{"formula": "F3 Gd1", "sg": "Pnma", "case": "(100) surface, 9.8-Å-thick slab", "xc": "r2SCAN", "surface energy [J/m²]": 1.10}
{"formula": "BaHfSe3", "sg": "Cmcm", "case": "(001) surface, 7.8 Å film", "xc": "HISS", "remark": "doubtful: it includes the strain energy of another functional's geometry", "surface energy [J/m²]": 0.44}
{"formula": "Al2 La1 Y1", "sg": "P4/mmm", "case": "(110) surface, 20.6-Å-thick slab", "xc": "PET-MAD-S 1.6 (machine-learned potential)", "surface energy [J/m²]": 1.04}
{"formula": "Mg1 Mn1 Pd6", "sg": "I4mm", "case": "(100) surface, 7.8-Å-thick slab", "xc": "PET-OMat-S (machine-learned potential)", "surface energy [J/m²]": 1.44}
{"formula": "alpha-TiAu", "case": "(100) surface, 9.9-Å-thick slab", "xc": "LDA", "remark": "doubtful: it includes the strain energy of another functional's geometry", "surface energy [J/m²]": 2.20}
{"formula": "BaNiGa2", "sg": "Cmcm", "case": "(001) surface, 3.5 Å film", "xc": "PBEsol", "surface energy [J/m²]": 1.08}
{"formula": "Rb2K2OBr2", "sg": "I4/mmm", "case": "(100) surface, 10.3 Å film", "xc": "HISS", "remark": "doubtful: it includes the strain energy of another functional's geometry", "surface energy [J/m²]": 0.20}
{"formula": "Ag5 F4 S1", "sg": "I4/m", "case": "(110) surface, 11.0-Å-thick slab", "xc": "r2SCAN", "remark": "doubtful: it includes the strain energy of another functional's geometry", "surface energy [J/m²]": 0.53}
{"formula": "Ba2 O4 Sc1", "sg": "I4/mmm", "case": "(001) surface, 6.6-Å-thick slab", "xc": "LDA", "remark": "doubtful: it includes the strain energy of another functional's geometry", "surface energy [J/m²]": 0.65}
{"formula": "Ni1 S4 Zr2", "sg": "Cm", "case": "(010) surface, 3.6-Å-thick slab", "xc": "PBEsol", "surface energy [J/m²]": 0.81}
{"formula": "MoRh2Al", "sg": "P4/mmm", "case": "(110) surface, 7.9 Å film", "xc": "r2SCAN+D3(BJ)+SOC", "surface energy [J/m²]": 3.06}
{"formula": "Ir4PtAl5", "sg": "P4/mmm", "case": "(110) surface, 4.1 Å film", "xc": "LDA", "remark": "doubtful: it includes the strain energy of another functional's geometry", "surface energy [J/m²]": 2.68}
{"formula": "FeCo5", "sg": "P4/mmm", "case": "(101) surface, 14.3 Å film", "xc": "HSE06", "remark": "doubtful: it includes the strain energy of another functional's geometry", "surface energy [J/m²]": 2.28}
{"formula": "Ga1 Li1 Pt1 Zr1", "sg": "F-43m", "case": "(110) surface, 6.7-Å-thick slab", "xc": "r2SCAN+rVV10", "surface energy [J/m²]": 1.90}
{"formula": "Al1 Mn1 Si1", "sg": "I4mm", "case": "(110) surface, 4.2-Å-thick slab", "xc": "vdW-DF-C09", "remark": "doubtful: it includes the strain energy of another functional's geometry", "surface energy [J/m²]": 2.14}
{"formula": "Ca1 O2", "sg": "Pna21", "case": "(010) surface, 7.2-Å-thick slab", "xc": "SCAN", "remark": "doubtful: it includes the strain energy of another functional's geometry", "surface energy [J/m²]": 1.37}
{"formula": "Ge2 Nb3 Si1 Ti3", "sg": "P-62m", "case": "(10-10) surface, 17.7-Å-thick slab", "xc": "HSE12s", "remark": "doubtful: it includes the strain energy of another functional's geometry", "surface energy [J/m²]": 2.40}
{"formula": "Fe2NiGa", "sg": "F-43m", "case": "(110) surface, 8.0 Å film", "xc": "r2SCAN", "surface energy [J/m²]": 1.96}
{"formula": "Br6 Cs2 Hg1 Sn1", "sg": "R-3", "case": "(11-20) surface, 12.0-Å-thick slab", "xc": "PBEsol", "surface energy [J/m²]": 0.10}
{"formula": "MgZrO3", "sg": "R-3", "case": "(10-11) surface, 8.8 Å film", "xc": "HSE06", "surface energy [J/m²]": 1.44}
{"formula": "Ru5RhPt2", "sg": "P3m1", "case": "(11-20) surface, 6.8 Å film", "xc": "PBEsol", "surface energy [J/m²]": 3.25}
{"formula": "Ag3 Co4 Ir1", "sg": "P3m1", "case": "(11-20) surface, 4.0-Å-thick slab", "xc": "r2SCAN", "surface energy [J/m²]": 1.72}
{"formula": "C2 Mo2 V1", "sg": "R-3m", "case": "(11-20) surface, 7.4-Å-thick slab", "xc": "r2SCAN", "surface energy [J/m²]": 3.04}
{"formula": "KCuO2", "sg": "Cmcm", "case": "(100) surface, 6.7 Å film", "xc": "r2SCAN", "surface energy [J/m²]": 0.31}